r2SCAN+rVV10 predicts that 2H-NbTe2 (space group P63/mmc) has a surface energy weighted by Wulff facet area fractions of 0.37 J m⁻², a percentage of total facet area from the dominant form in the equilibrium morphology of 56 %, a flatness of the equilibrium crystal shape of 3.12, a degree of elongation of the equilibrium particle shape of 1, a sphericity of the equilibrium crystal shape of 0.75 and a formation energy of a 5 nm nanoparticle of -0.442 eV atom⁻¹.